Calculated properties

With DFT-LDA, we obtain for the (0001) surface of hcp Ni [P63/mmc] (12.1 Å film) a work function of 5.51 eV. When Ni (Fm-3m) is measured, the work function is 5.03 eV (Richardson value with A = 1380 A/cm2K2, thermionic emission).
Calculations on the (10-10) surface of Sc2CO [R-3m] (3.7 Å film) with DFT-LDA yield a work function of 3.36 eV.
Calculations on the C54-titanium disilicide(0 0 1) surface (6.4 Å thin film) with WC yield a work function of 3.84 eV. Measurements on TiSi2 (Fddd) find a work function of 3.95 eV.
Calculations on an isolated sheet of iron(II) sulfide [P4/nmm] (number of layers: 1) with rev-vdW-DF2 yield a work function of 5.04 eV.
Calculations on the fluorite-type platinum dialuminide(1 1 0) surface [Fm3̄m] (16.8 Å thin film) with DFT (PBE) yield a work function of 4.51 eV.
Calculations on a (101̄0)-oriented film of nickel(II) telluride (thickness ≈ 14 Å, Se substituted for the outermost Te) with DFT (PBEsol) yield a work function of 5.07 eV.
With PBE+D3(BJ), we obtain for a sheet of YBiSSe2 [R3m] (3 layers) (remark: doubtful) a work function of 4.19 eV.
Calculations on the Ti₂SiGe(1 0 0) surface [Pmn2₁] (3.7 Å thin film) with BLYP yield a work function of 3.81 eV.
With r2SCAN meta-GGA, we obtain for the Cu3Au-type ScPt₃(1 1 1) surface (6.9 Å thin film) a work function of 4.89 eV.
Calculations on a (100) film of SrSnP (about 9 Å thick (on the ordered crystal's own axes), with Ga for the outermost Sn) with DFT (PBEsol) yield a work function of 3.15 eV.
Calculations on a (001)-oriented film of RuPt₄ intermetallic (~14 Å thick ({110} of the parent cubic lattice), outermost Pt replaced by Ni) with DFT (PBEsol) yield a work function of 4.58 eV.
With DFT (PBEsol), we obtain for the (110) surface of HfCoSi [F-43m] (4.0 Å film) a work function of 3.55 eV.
With DFT (PBEsol), we obtain for a (001)-oriented film of trititanium pentoxide (around 10 Å in thickness) a work function of 3.18 eV.
With DFT (PBE), we obtain for the (010) surface of CuAl3 [R-3m] (4.2 Å film) a work function of 4.41 eV.
Calculations on a (1 0 0)-oriented surface of Mn₂Fe₃ intermetallic [C2/m] (6.9 Å thin film) with revPBE (remark: doubtful) yield a work function of 4.20 eV.
Calculations on a (101̄0)-oriented surface of YAgPb intermetallic [P6̄2m] (13.1 Å thin film) with DFT (PBE) yield a work function of 3.14 eV.
Calculations on a (1 1 0)-oriented surface of tungsten molybdenum silicide WMoSi₄ [C2/m] (11.8 Å thin film) with DFT (PBEsol) yield a work function of 5.05 eV.
With r2SCAN meta-GGA, we obtain for the (010) surface of Pd3P [Pnma] (3.7 Å film) a work function of 4.55 eV.
With DFT-LDA, we obtain for the (100) surface of YCu2 [Imma] (8.5 Å film) a work function of 4.00 eV.
Calculations on the cupric oxide(1 0 1) surface [P4₂/mmc] (10.3 Å thin film) with DFT (PBE) yield a work function of 5.41 eV. In experiments on CuO (tenorite, C2/c), the work function is 5.3 eV.
Calculations on a (1 1 0)-oriented surface of IrNiCuAl₃ intermetallic [P4mm] (8.4 Å thin film) with r2SCAN meta-GGA yield a work function of 4.87 eV.
With DFT (PBE), we obtain for a (111)-oriented film of cobalt disilicide (thickness ≈ 9 Å, Ti substituted for the outermost Si) a work function of 2.91 eV.
Calculations on a (001)-oriented film of aluminum arsenide (thickness ≈ 8 Å, Sb substituted for the outermost Al) with DFT-LDA yield a work function of 4.64 eV.
Calculations on a (1 0 0)-oriented surface of tin germanide Sn₃Ge₂ [P4/mbm] (12.0 Å thin film) with r2SCAN meta-GGA yield a work function of 4.22 eV.